First-principles data

magnesium oxide [Fm-3m, cubic], gold atom occupying a magnesium lattice site (Au_Mg), charge 0, spin 1/2, about D4h symmetry, nucleus: Mg with 6 O at 1.93 to 2.13 Å, 4.3 Å from the atom with the most spin, mean of 2 alike | PBEsol on HSE06 geometries | e²qQ/h for ²⁵Mg -10.4 MHz | local spin population from Voronoi analysis -0.001 electrons
4H-silicon carbide, magnesium-nitrogen pair (Mg_Si–N_C), 4H polytype, charge 0, spin 1/2, on the hexagonal site of C and the quasi-cubic site of Si, about C1 symmetry, nucleus: Mg with 3 C at 2.06 to 2.18 Å and 1 N at 2.07 Å, part of the defect, 2.18 Å from the atom with the most spin | r²SCAN on HSE06 geometries | e²qQ/h for ²⁵Mg 12.0 MHz | local spin population from Voronoi analysis 0.050 electrons
monoclinic hafnium oxide, magnesium-sulfur pair (Mg_Hf–S_O), charge -1, spin 1/2, on the O site with 3 Hf at a mean 2.08 Å, about C1 symmetry, nucleus: Mg with 4 O at 1.95 to 2.21 Å and 1 S at 2.36 Å, part of the defect, 2.36 Å from the atom with the most spin | r²SCAN on HSE06 geometries (remark: this charge is never the stable one) | e²qQ/h for ²⁵Mg -8.16 MHz | local spin population from Voronoi analysis 0.009 electrons
h-boron nitride, magnesium-magnesium pair (Mg_B–Mg_B), at the measured lattice, charge -1, spin 1/2, about C1 symmetry, nucleus: Mg with 4 N at 1.89 to 2.37 Å, part of the defect, 2.0 Å from the atom with the most spin | DFT-HSE06 (remark: this charge is never the stable one) | e²qQ/h for ²⁵Mg -15.4 MHz | nuclear quadrupole coupling asymmetry η 0.73 | local spin population from Voronoi analysis -0.002 electrons | site-projected net spin of s character (PAW sphere) -0.002 electrons | p contribution to the site's PAW-sphere spin magnetisation -0.001 electrons | integrated d spin density inside the atomic PAW sphere 0.002 electrons
carbon [Fd-3m, cubic], magnesium-hydrogen pair (Mg_C–H_i), charge +1, spin 1, about C3v symmetry, nucleus: Mg with 1 H at 1.58 Å and 10 C at 1.82 to 2.59 Å, part of the defect, 1.82 Å from the atom with the most spin | DFT-HSE06 | e²qQ/h for ²⁵Mg 14.8 MHz | nuclear quadrupole coupling asymmetry η 0.00 | local spin population from Voronoi analysis 0.100 electrons | site-projected net spin of s character (PAW sphere) -0.012 electrons | p contribution to the site's PAW-sphere spin magnetisation 0.072 electrons | integrated d spin density inside the atomic PAW sphere 0.041 electrons
zinc-blende GaAs [F-43m], Mg on Ga's site next to a vacancy of As, charge +1, spin 1/2, about C3v symmetry, nucleus: Mg with 3 As at 2.55 to 2.56 Å, part of the defect, 4.09 Å from the atom with the most spin | PBEsol on HSE06 geometries (remark: this charge is never the stable one; not fully relaxed) | e²qQ/h for ²⁵Mg 15.8 MHz | local spin population from Voronoi analysis 0.128 electrons
β-silicon nitride, magnesium-titanium pair (Mg_Si–Ti_Si), charge -1, spin 1/2, about C1 symmetry, nucleus: Mg with 4 N at 1.93 to 2.02 Å, part of the defect, 2.02 Å from the atom with the most spin | r²SCAN on HSE06 geometries | e²qQ/h for ²⁵Mg 7.84 MHz | local spin population from Voronoi analysis -0.002 electrons
rutile (titanium dioxide), magnesium-hydrogen pair (Mg_Ti–H_i), charge 0, spin 1/2, about C1 symmetry, nucleus: Mg with 6 O at 2.02 to 2.09 Å, part of the defect, 2.09 Å from the atom with the most spin | r²SCAN on HSE06 geometries (remark: this charge is never the stable one) | e²qQ/h for ²⁵Mg 2.47 MHz | local spin population from Voronoi analysis -0.004 electrons